Calculated properties

* Ru<sub>3</sub>Co [P-6m2, hexagonal], neutral Co-on-Ru antisite defect (next to 3 Co and 9 Ru), 36-atom cell, Co-rich: GGA-PBEsol E<sub>f</sub> 0.31 eV